| Crystal | System | Theory | Remark | Net spin on the atom (in its Voronoi cell) [electrons] |
|---|---|---|---|---|
| corundum (Al₂O₃) | Ir at an interstitial site (Irᵢ), charge -2, spin 1/2, about C1 symmetry, nucleus: Ir with 4 Al at 2.21 to 2.53 Å and 4 O at 2.28 to 2.51 Å, part of the defect and with the most spin | DD-PBE0 on HSE06 geometries | a lower, rearranged state exists | 0.679 |